First-principles data

According to r2SCAN, interstitial H near the interface of Al2O3 on As-terminated In0.5Ga0.5As(001) (As-terminated lower (001) surface of In0.5Ga0.5As adjoining Al2O3 (interface 2), 1.6 Å into In0.5Ga0.5As, attached to 1 As when the charge is +1 and 1 As when it is -1) (remark: one site in one model; one charge is only metastable; the same calculation in HSE06 missed its lab check) has a transition level above valence band of In0.5Ga0.5As (+1/0) of 0.39 eV.